Within r2SCAN+rVV10//rev-vdW-DF2, CH3C(CH)N* → CH3CN* + CH* on the Ni/Si-terminated NiSi(010) surface (b < a < c) (remark: the same calculation in rev-vdW-DF2 missed its lab check; the barrier may be too low, as DFT didn't follow the whole path) is found to have an activation energy from the adsorbed reactant of 1.32 eV.
Within rev-vdW-DF2, RuH2(PF3)2* → RuH2(PF3)* + PF3* on Al/Ru-terminated RuAl(110) (remark: this method missed its lab check; a bond is so stretched that an adsorbate may be little more than its pieces; a ligand is bound by another atom than usual) is found to have an activation energy from the adsorbed reactant of 0.03 eV.
the reaction Si2H6* → 2 SiH3* on Co/Si-terminated CoSi(100) precovered with 0.6 iPr-dad per nm² (1.56 nm² cell, iPr-dad: 1,4-diisopropyl-1,4-diazabutadiene) was studied in optB88-vdW//rev-vdW-DF2 (remark: the same calculation in rev-vdW-DF2 missed its lab check on clean surfaces' barriers; it may split as it lands), where its activation energy from the adsorbed reactant equals 0.64 eV.
Within r2SCAN+rVV10//rev-vdW-DF2, ring-opening reaction of cyclo[C(CH3)(O)CHCHCHCH]* to adsorbed CH3C(O)CHCHCHCH over Pt(111) (remark: the same calculation in rev-vdW-DF2 missed its lab check) is found to have an activation energy from the adsorbed reactant of 0.89 eV.
AlHI(a) → AlH(a) + I(a) on the Al-terminated (100) face of NiAl was studied in RPBE//rev-vdW-DF2, where its activation energy from the adsorbed reactant equals 0.44 eV.
Within rev-vdW-DF2, the reaction HfHCpN* → HfHN* + (Cp)* on Hf/N-terminated HfN(100) (remark: this method missed its lab check; DFT didn't follow the whole path) is found to have an activation energy from the adsorbed reactant of 1.53 eV.
the reaction Si2Cl6* → SiCl2SiCl3* + Cl* on Si-terminated IrSi(011) (axes b < a < c) precovered with 2.5 CH2CHCH2 per nm² (1.57 nm² surface supercell) was studied in rev-vdW-DF2 (remark: this method missed its lab check on clean surfaces' barriers; the barrier may be too high, as the path starts above the reactants' lowest state), where its activation energy from the adsorbed reactant equals 1.15 eV, its transition-state energy relative to the gas-phase reactant equals 0.63 eV and its ETS(covered) − ETS(clean), both relative to the gas phase equals 0.51 eV.
the reaction IrCl3* → IrCl2* + Cl* on Ir(111) precovered with 15.5 Zn per nm² (1.03 nm² cell) was studied in rev-vdW-DF2 (remark: this method missed its lab check on clean surfaces' barriers; it may split as it lands), where its activation energy from the adsorbed reactant equals 0.14 eV.
Within r2SCAN+rVV10//rev-vdW-DF2, CHNH* → CH* + NH* on Al-terminated Ni2Al3(10-11) (remark: the same calculation in rev-vdW-DF2 missed its lab check) is found to have an activation energy from the adsorbed reactant of 1.46 eV.
MoO2Cl2* → MoO2Cl* + Cl* on Mo(321) precovered with 5.4 Al/nm² (1.11 nm² surface supercell) was studied in optB88-vdW//rev-vdW-DF2 (remark: the same calculation in rev-vdW-DF2 missed its lab check on clean surfaces' barriers; it may split as it lands), where its activation energy from the adsorbed reactant equals 0.53 eV.
the reaction N2O* → NO* + N* on Ru(0001) precovered with 2.0 CH2CHCHCH2 per nm² (1.02 nm² cell) was studied in rev-vdW-DF2 (remark: this method missed its lab check on clean surfaces' barriers), where its activation energy from the adsorbed reactant equals 0.12 eV, its reverse barrier height, Eb,rev, from products at infinite separation on the surface equals 2.18 eV and its transition-state energy relative to the gas-phase reactant equals -1.35 eV.
Within optB88-vdW//rev-vdW-DF2, H scission step BHOC(CH3)(CHC(CH3)(O))* → BOC(CH3)(CHC(CH3)(O))* + H* on the (100) facet of Rh (remark: the same calculation in rev-vdW-DF2 missed its lab check; a bond is so stretched that an adsorbate may be little more than its pieces) is found to have an activation energy from the adsorbed reactant of 0.01 eV.
the reaction cyclo[CH2CH2CH2CH2CH2CH2CHCH]* → cyclo[CH2CH2CH2CHCH2CH2CHCH]* + H* on Al/Cu-terminated θ-CuAl2(101) was studied in r2SCAN+rVV10//rev-vdW-DF2 (remark: the same calculation in rev-vdW-DF2 missed its lab check), where its activation energy from the adsorbed reactant equals 1.63 eV and its transition-state energy relative to the gas-phase reactant equals 0.81 eV.
the reaction SiH2Cl2* → SiH2Cl* + Cl* on Si-terminated PtSi(011) (axes b < a < c) precovered with 4.4 PF3 per nm² (1.58 nm² surface supercell) was studied in rev-vdW-DF2 (remark: this method missed its lab check on clean surfaces' barriers; the layer has a lower arrangement that the search missed; the surface itself rearranges; the layer rearranges into a higher form than its reference, and a lower one may exist; the search may have missed a lower arrangement of the layer), where its activation energy from the adsorbed reactant equals 0.71 eV, its transition-state energy relative to the gas-phase reactant equals 0.46 eV and its ETS(covered) − ETS(clean), both relative to the gas phase equals 0.39 eV.
Within optB88-vdW//rev-vdW-DF2, the HCl* → Cl* + H* step on Si-terminated NiSi2(111) carrying a preadsorbed silicon density of 10.4 per nm² (1.15 nm² surface supercell) (remark: the same calculation in rev-vdW-DF2 missed its lab check on clean surfaces' barriers) is found to have an activation energy from the adsorbed reactant of 0.06 eV, a reverse barrier height, Eb,rev, from products at infinite separation on the surface of 1.72 eV, a transition-state energy relative to the gas-phase reactant of -0.39 eV and an ETS(covered) − ETS(clean), both relative to the gas phase of -0.41 eV.
Within optB88-vdW//rev-vdW-DF2, the reaction Ti(CH3NCH2)(N(CH3)2)Cl2* → Ti(N(CH3)2)Cl2* + CH3NCH2* on Si/Ti-terminated Ti5Si3(0001) (remark: the same calculation in rev-vdW-DF2 missed its lab check; the program warned about an electronic state) is found to have an activation energy from the adsorbed reactant of 0.10 eV.
SiBrCl3(ads) → SiBrCl2(ads) + Cl(ads) on C54-TiSi2(131) (Si/Ti termination, a < b < c) was studied in optB88-vdW//rev-vdW-DF2 (remark: the same calculation in rev-vdW-DF2 missed its lab check), where its activation energy from the adsorbed reactant equals 0.02 eV and its transition-state energy relative to the gas-phase reactant equals -1.01 eV.
Within r2SCAN+rVV10//rev-vdW-DF2, the dissociation of adsorbed AlH(CH3)2 into adsorbed Al(CH3)2 and H on CH3-precovered Al/Sc-terminated Al3Sc(111) (8.6 CH3/nm²) (1.16 nm² surface supercell) (remark: the same calculation in rev-vdW-DF2 missed its lab check on clean surfaces' barriers) is found to have an activation energy from the adsorbed reactant of 0.89 eV, a reverse barrier height, Eb,rev, from products at infinite separation on the surface of 0.93 eV and a transition-state energy relative to the gas-phase reactant of 0.29 eV.
Within RPBE//rev-vdW-DF2, the cleavage of CH3CHCH* into CH2CHCH* and H* on Al/Cu-terminated η2-CuAl(001) (setting with b shortest and a longest) is found to have an activation energy from the adsorbed reactant of 1.22 eV.
the reaction CH3* → CH2* + H* on Si-terminated CoSi2(111) precovered with 5.4 CH3 per nm² (1.12 nm² surface supercell) was studied in optB88-vdW//rev-vdW-DF2 (remark: the same calculation in rev-vdW-DF2 missed its lab check on clean surfaces' barriers; the surface itself rearranges; the layer rearranges into a lower form than its reference; counts from the reactant's rearranged layer), where its activation energy from the adsorbed reactant equals 1.08 eV.
dissociation of adsorbed AlHF into AlF* and H* on Al-terminated ZrAl3(110) (D0₂₃ structure) was studied in RPBE//rev-vdW-DF2, where its activation energy from the adsorbed reactant equals 0.27 eV.
Within r2SCAN+rVV10//rev-vdW-DF2, the reaction SiH3CH3* → CH3* + SiH3* on Ru/Si-terminated CsCl-type RuSi(110) precovered with 7.2 Cl per nm² (0.97 nm² surface supercell) (remark: the same calculation in rev-vdW-DF2 missed its lab check on clean surfaces' barriers; the layer rearranges into a higher form than its reference, and a lower one may exist; the barrier may be too high, as the path starts above the reactants' lowest state; the surface itself rearranges) is found to have an activation energy from the adsorbed reactant of 1.61 eV.